Task: estimate the HSE06-D3(BJ)//r2SCAN+rVV10 result for the reaction [C2H3O2]* + MoCp2H2 → H* + [C2H3O2]MoH(C5H5)2 (MoCp2H2 = bis(cyclopentadienyl)dihydridomolybdenum) at a full inhibitor layer of acetic acid (bound by AcOH + OH* → C2H3O2* + H2O; 3.4 per nm²), less one molecule per cell, on amorphous SiO2 with 4.1 OH per nm² (1.45 nm² cell) (remark: not checked against measurements; a structure isn't fully relaxed; one patch of a glass that a learned potential made; the slab has a lower form).
Answer: energy of the adsorbed products relative to the separated reactants 0.28 eV

Q: What does RPBE//r2SCAN+rVV10 give for the reaction MoF6 → MoF5* + F* on NH-functionalized TiN(111) with all sites of the next N plane taken by NH (0.93 nm² cell) (remark: r2SCAN+rVV10 missed its lab check on barriers; a structure isn't fully relaxed; crowded by its periodic images; the adsorbed molecule is an ion)?
A: The E<sub>TS</sub> − E<sub>IS</sub>, with the adsorbed state as initial state (IS) is 1.64 eV.

Task: estimate the transition-state theory on optB88-vdW//r2SCAN+rVV10 result for the reaction Ru(tmm)(CO)3 → Ru(tmm)(CO)2* + CO* (Ru(tmm)(CO)3 = tricarbonyl(trimethylenemethane)ruthenium) at a full inhibitor layer of pivalic acid (bound by tBuCOOH → C5H9O2* + ½ H2; 3.4 per nm²), less one molecule per cell, on clean copper (111) surface (1.48 nm² cell, gas at 10 Pa) (remark: not checked against measurements; an unconfirmed saddle; the inhibitors move aside, over an unknown barrier; with estimated vibrations).
Answer: decadic logarithm of the reverse reaction rate constant, k in s⁻¹, at 250 °C 5.1 and base-10 logarithm of the per-site forward rate in s⁻¹ at 250 °C, assuming no reverse reaction -0.9

Task: estimate the transition-state theory on rev-vdW-DF2//r2SCAN+rVV10 result for MoCl5 adsorbed on a full inhibitor layer of aniline (bound by aniline → C6H6N* + ½ H2; 2.7 per nm²) on clean tungsten (110) surface (1.48 nm² cell, gas at 10 Pa) (remark: not checked against measurements; the inhibitors move aside, over an unknown barrier; with estimated vibrations).
Answer: log10 of the equilibrium fractional coverage by the intact molecule at 400 °C, ignoring reactions 0.0

Task: estimate the transition-state theory on optB88-vdW//r2SCAN+rVV10 result for the reaction Ru(dmbd)(CO)2* + H2 → RuH(CO)2(dmbd·H)* on amorphous MoO3 with 4.1 OH per nm² (a model of molybdenum's native oxide), carrying the product of Ru(dmbd)(CO)3 → Ru(dmbd)(CO)2* + CO (1.46 nm² cell, gas at 10 Pa) (remark: not checked against measurements; from a constrained structure, not a true saddle; its electronic state is in doubt; one patch of a glass that a learned potential made; the precursor's own reaction is doubtful; with estimated vibrations).
Answer: log10 of the rate constant from the adsorbed state in s⁻¹ at 250 °C 6.5

Task: estimate the r2SCAN+rVV10 result for the reaction TiI4 → TiI3* + I* at a full inhibitor layer of aniline (bound by aniline → C6H6N* + ½ H2; 1.9 per nm²), less one molecule per cell, on clean ruthenium (0001) surface (1.57 nm² cell) (remark: not checked against measurements; other bonds change too).
Answer: energy of the adsorbed products relative to the separated reactants -5.93 eV

Q: What does transition-state theory on ωB97M-V//r2SCAN+rVV10 give for (cyclopentadienyl)tris(dimethylamido)hafnium adsorbed on OH-covered m-HfO<sub>2</sub>(-111) (terminal hydroxyls: 2.3 nm⁻², bridging hydroxyls: 2.3 nm⁻²) (1.31 nm² cell, gas at 10 Pa) (remark: not checked against measurements)?
A: The log10 of the equilibrium fractional coverage by the intact molecule at 250 °C, ignoring reactions is -3.8.

Q: What does transition-state theory on optB88-vdW//r2SCAN+rVV10 give for bis(ethylcyclopentadienyl)ruthenium adsorbed on a full inhibitor layer of (dimethylamino)trimethylsilane (bound by SiMe3(NMe2) → SiC5H14N* + ½ H2; 2.0 per nm²) on clean rhodium (111) surface (0.99 nm² cell, gas at 10 Pa) (remark: not checked against measurements; crowded by its periodic images; its electronic state is in doubt; r2SCAN+rVV10's magnetism here may be an artefact; with estimated vibrations)?
A: The log10 of the equilibrium fractional coverage by the intact molecule at 250 °C, ignoring reactions is -2.5.

Task: estimate the optB88-vdW//r2SCAN+rVV10 result for MoCl5 adsorbed on β-Si<sub>3</sub>N<sub>4</sub>(0001) terminated with 6.0 Cl/nm² and 6.0 NH/nm² (1.50 nm² cell) (remark: not checked against measurements).
Answer: adsorption energy for molecular (undissociated) adsorption, negative if favorable -0.50 eV

Q: What does rev-vdW-DF2//r2SCAN+rVV10 give for tricarbonyl(cycloheptatriene)molybdenum adsorbed on a full inhibitor layer of acetic acid (bound by AcOH → C2H3O* + O* + ½ H2; 3.9 per nm²) on clean molybdenum (110) surface (1.54 nm² cell) (remark: not checked against measurements)?
A: The adsorption energy for molecular (undissociated) adsorption, negative if favorable is -0.67 eV.

Q: What does rev-vdW-DF2//r2SCAN+rVV10 give for the reaction O-[C4H11Si]* + MoO2Cl2 → O-MoOCl2(O[C4H11Si])* at a full inhibitor layer of butylsilane (bound by SiH3(nBu) + H* → SiC4H11* + H2; 2.7 per nm²), less one molecule per cell, on amorphous Al<sub>2</sub>O<sub>3</sub> film surface with an areal OH density of 7.2/nm² (1.11 nm² cell) (remark: not checked against measurements; one patch of a glass that a learned potential made; the slab has a lower form)?
A: The energy of the adsorbed products relative to the separated reactants is -0.95 eV.

Q: What does transition-state theory on rev-vdW-DF2//r2SCAN+rVV10 give for HfCl4 adsorbed on a full inhibitor layer of 3-hexyne (bound by hexyne → C6H9* + ½ H2; 3.2 per nm²), less one molecule per cell, on distorted bare cubic TaN(100) surface (1.54 nm² cell, gas at 10 Pa) (remark: not checked against measurements; it binds more strongly between the inhibitors; its electronic state is in doubt; the ideal slab's distortion is peculiar to this cell; with estimated vibrations)?
A: The log10 of the equilibrium fractional coverage by the intact molecule at 250 °C, ignoring reactions is -5.8.

Task: estimate the HSE06-D3(BJ)//r2SCAN+rVV10 result for the reaction Mo(CO)6 → Mo(CO)5* + CO on hydrogen-terminated silicon (110) surface with one H atom on each topmost Si (1.25 nm² cell) (remark: not checked against measurements).
Answer: energy of the adsorbed products relative to the separated reactants 0.25 eV, energy of the separated products relative to the separated reactants 0.38 eV and E<sub>des</sub> of the gaseous product 0.13 eV